## triclinic Sn3Au8Ca3 [P-1], neutral antisite Au on the Sn sublattice (8-fold site), 28-atom supercell
r²SCAN results
mean outward displacement of first-shell atoms from the defect site: 0.015 Å
greatest distance moved by any host atom: 0.142 Å

## monoclinic Ag6YMg [C2/m], substitutional Ta on the Y site, 1 of 4 replaced
GAM results
remark: doubtful: it includes the strain energy of another functional's geometry
ΔE_sub: 2.83 eV

## tetragonal CoNbTi2(110) surface [P4/mmm], film thickness 6.4 Å
r²SCAN results
surface formation energy: 2.12 J m-2

## orthorhombic AuNaGe [Imm2], substitutional Pd on the Au site, 1 of 8 replaced
r²SCAN results
lattice parameter a: 4.413 Å
unit cell dimension b: 7.260 Å
cell length c: 7.478 Å
mean distance between the dopant and its 3 nearest neighbours: 2.502 Å
volumetric strain based on volume per atom: -0.875 %

## PdPtNi2Si2 [P21/m]
GGA-PBEsol results
average DOS within approximately ±0.4 eV of the Fermi level: 0.198 states/eV per atom

## rhombohedral Al4Ga3P4As3 [R3m], substitutional Te on the P site (site 2 of 4), 1 of 12 replaced
r²SCAN results
computed largest spacing between adjacent energy levels near the Fermi level: 1.367 eV
computed occupied-unoccupied gap: 0.000 eV

## hexagonal GaHf6Sb2(10-10) surface [P-62m], film thickness 19.4 Å
HSE results
computed bandgap: 0.00 eV

## orthorhombic FeTaAs [Pnma]
LDA results
average DOS within approximately ±0.4 eV of the Fermi level: 0.566 states/eV per atom

## ScMnGe [P-62m], (10-10) surface, 11.3 Å film
HSE results
average DOS within approximately ±0.2 eV of the Fermi level: 0.433 states/eV per atom
spin polarization near E_F: -40.08 %
largest single-site spin moment (m_max): 4.014 Bohr magnetons

## orthorhombic CdPb2SeTe2(010) surface [Imm2], film thickness 12.4 Å
GGA-PBEsol results
ionisation energy: 4.33 eV

## tetragonal AlGaHf [P4/nmm]
GGA-PBEsol results
average DOS within approximately ±0.2 eV of the Fermi level: 0.386 states/eV per atom

## V5Al3 [I-4m2], (100) surface, 3.7 Å film
HSEsol results
WF: 4.13 eV

## cubic perovskite FeSrO3, substitutional Ru on the Fe site, 1 of 7 replaced
GGA-PBEsol results
remark: doubtful: the cell isn't fully relaxed
average DOS within approximately ±0.4 eV of the Fermi level: 0.367 states/eV per atom
spin polarization near E_F: -7.97 %
total magnetic moment per cell: 17.7 Bohr magnetons
largest single-site spin moment (m_max): 2.670 Bohr magnetons

## tetragonal Zn3BeTe4 [P-4m2], substitutional Se on the Te site (next to 2 Be and 2 Zn), 1 of 16 replaced
LDA results
computed largest spacing between adjacent energy levels near the Fermi level: 1.390 eV
computed occupied-unoccupied gap: 1.390 eV

## Sr4Fe4O11 [Cmmm], N substituting for O (site 1 of 3), 1 in 22
HSEsol results
remark: not the ground state
average DOS within approximately ±0.4 eV of the Fermi level: 0.003 states/eV per atom
total magnetic moment per cell: 35 Bohr magnetons
largest single-site spin moment (m_max): 4.056 Bohr magnetons

## triclinic PtTeCl2 [P-1], free-standing 2D crystal, 4L
r2SCAN+rVV10 results
cleavage energy E_cl: 0.34 J m-2

## orthorhombic B3AlNP3 [Amm2]
GGA-PBEsol results
Debye temperature from elastic constants: 941.4 K

## monoclinic Sc6CN2(100) surface [C2/m], film thickness 20.6 Å
HSEsol results
computed bandgap: 0.00 eV

## cubic MoNb(311) surface [Fd-3m], film thickness 7.7 Å
r2SCAN+rVV10 results
surface formation energy: 3.41 J m-2

## hexagonal Al3PtMg3Ge2(10-10) surface [P-62m], film thickness 11.7 Å
LDA results
remark: doubtful: it includes the strain energy of another functional's geometry
surface formation energy: 1.03 J m-2

## InAlGaP2As [C2]
HSE results
E_f: -0.49 eV per atom

## Sr2Pt4CuAl3 [P-4m2]
GGA-PBEsol results
average DOS within approximately ±0.4 eV of the Fermi level: 0.446 states/eV per atom

## tetragonal GaZn2PN4(100) surface [I-4], film thickness 8.9 Å
HSEsol results
CBM depth below vacuum: 5.14 eV

## monoclinic TaGa8Te7 [C2/m], dopants on nearby sites
PET-OMAD-S (machine-learned potential) results
remark: doubtful: it includes the strain energy of another functional's geometry
binding energy E_b of the defect pair (negative for attraction): -3.528 eV